SnO2:Se (P42/mnm, 3.12% of the O sublattice, [Se] = 1.7×10²¹ cm⁻³), neutral dopants repeated periodically, r2SCAN lattice constants of the undoped host, site symmetry m (Cs), SOC neglected; TASK on r2SCAN geometries (remark: not checked against measurements; another form is close in energy, and other methods may prefer it); calculated mean energy of the second-lowest impurity band in the gap above the valence band edge 0.82 eV; calculated second-lowest gap impurity band minimum relative to the VBM 0.78 eV; calculated top of the next-to-lowest impurity band within the gap, referenced to the VBM 0.85 eV; occupancy of the second-lowest band of impurity states in the forbidden gap 100 %; Se-projected weight of the second-lowest impurity band within the bandgap 46 %; localization on the atoms neighbouring Se of the second-lowest in-gap impurity band 5 %
post-reactive complex for WH2F4 + BH3 → WH3F3 + BH2F (ligand exchange, gas phase), singlet state; PBE0-D3(BJ)//ωB97X-D3(BJ) (remark: not checked against measurements); relative enthalpy at 298 K (vs. separated reactants) -136.4 kJ/mol
OH-covered a-InGaZnO4 with 6.9 OH sites per nm², reaction OH* + NH3 → NH2* + H2O (surface group's replacement), cell area 1.16 nm²; r2SCAN+rVV10 (remark: one patch of a glass that a learned potential made); E_HOMO − E_vac of the slab before the reaction step -5.86 eV; slab ε_LUMO referenced to the vacuum level (before reaction) -3.99 eV; slab HOMO energy vs. vacuum after reaction (any gas-phase product removed) -5.57 eV; energy of the slab's lowest unoccupied state relative to the vacuum level after reaction and removal of any gas-phase product -3.70 eV
beta-silicon nitride, Hf dopant on a Si site next to a P dopant on a Si site, charge 0, spin 1/2, about C1 symmetry, nucleus: Si with 4 N at 1.68 to 1.76 Å, 2.93 Å from the atom with the most spin; HSE06 hybrid DFT (remark: this charge is never the stable one); atomic spin population (Voronoi partitioning) 0.071 electrons; local p-channel spin population (PAW-sphere projection) 0.007 electrons; atomic d spin population ρd (PAW sphere) 0.013 electrons
hydroxylated α-Al2O3(0001) surface with 15.3 bridging OH groups per nm², band of the antisymmetric C-H stretch of CH3 bonded to Si (6 modes per cell) at the reacting site before the step O-SiMe3* + ZnEt2 → O-ZnEt* + SiMe3Et (earlier: SiMe3(NMe2) binds at O-H and loses NMe2 as HNMe2), 1.4 nm² surface cell; r2SCAN+rVV10 (remark: not checked against measurements); infrared band strength per cell for out-of-plane polarisation 32 km/mol
MoO2Cl2 on Si(111) terminated by one OH group per surface Si atom, adsorbed without dissociation, 0.87/nm²; rev-vdW-DF2//r2SCAN+rVV10 (remark: not checked against measurements; the gap nearly closes, so it's sensitive to the cell and method; an idealized termination; at best metastable, as a reacted form is lower in r2SCAN+rVV10); adsorption energy E_ads (negative = exothermic) -0.84 eV
transition state of the gas-phase abstraction Al(CH3CH(CH3)O)(CH3)2 + H → Al(CH3CH(CH3)O)(CH2)(CH3) + H2, on the doublet surface; ωB97X-D3(BJ); d(C–H) of the breaking bond 1.34 Å; MBO of the breaking C–H bond 0.48; d(H–H) of the forming bond 0.96 Å; forming H···H Mayer bond order 0.47
ordered Hf0.5Zr0.5O2 [Pc], Ag dopant on a Hf site, polar orthorhombic phase, Hf and Zr in alternate (001) planes, charge -2, spin 1/2, about C1 symmetry, nucleus: O with 1 Hf at 2.06 Å, 1 Zr at 2.06 Å and 1 Ag at 2.10 Å, 2.1 Å from the atom with the most spin; r2SCAN on HSE06 geometries (remark: in a test radical the isotropic part was over 25% off the all-electron value); isotropic part of the ¹⁷O hyperfine tensor -61.7 MHz; ¹⁷O dipolar hyperfine coupling T (A∥ = a_iso + 2T) -22.1 MHz